Calculated properties

[HSE06 hybrid DFT] near-interface O interstitial at Al2SiO5 on GaN(0001), 0.4 Å into the amorphous Al2SiO5 from interface 2, the N face, (000-1), of GaN against Al2SiO5, bonded to 1 H + 1 N at charge 0, bonded to 2 Al at charge -2 (remark: one site in one model; shallow levels aren't counted; includes a wider rearrangement of the stack; the defect moves or rebonds away from this site): thermodynamically stable charge state for E_F at the GaN valence band maximum = 0.00 e, lowest-energy charge state with the Fermi level at the GaN CBM = -2 e
[r2SCAN meta-GGA] Ga vacancy near the SiO2 interface on both polar faces of GaN, 3.3 Å inside GaN from interface 1, SiO2/GaN on the (0001) Ga face (remark: one site in one model; shallow levels aren't counted; the defect moves or rebonds away from this site): thermodynamically stable charge state for E_F at the GaN valence band maximum = 3 e, lowest-energy charge state with the Fermi level at the GaN CBM = -3 e
[r2SCAN meta-GGA] Ga dangling bond (backed by three N) with Si in place of the Ga near the interface of HfO2 on GaN(0001), 0.7 Å inside GaN from interface 1, HfO2/GaN on the (0001) Ga face (remark: one site in one model; shallow levels aren't counted): thermodynamically stable charge state for E_F at the GaN valence band maximum = 2 e, lowest-energy charge state with the Fermi level at the GaN CBM = 0.00 e
[HSE06 hybrid DFT] an N dangling bond (backed by two Si) near the interface of Si3N4 on GaN(1-100), 1.5 Å into the amorphous Si3N4 from interface 1 (remark: one site in one model; shallow levels aren't counted): thermodynamically stable charge state for E_F at the GaN valence band maximum = 1 e, lowest-energy charge state with the Fermi level at the GaN CBM = -1 e
[HISS] near-interface O interstitial at Al2O3 on GaN(0001), 2.2 Å into the GaN from interface 1, the Ga face, (0001), of GaN against Al2O3, bonded to 4 Ga at charge +2, bonded to 3 Ga at charge -2 (remark: one site in one model; shallow levels aren't counted; includes a wider rearrangement of the stack; the defect moves or rebonds away from this site; its depth differs with its charge): thermodynamically stable charge state for E_F at the GaN valence band maximum = 2 e, lowest-energy charge state with the Fermi level at the GaN CBM = -2 e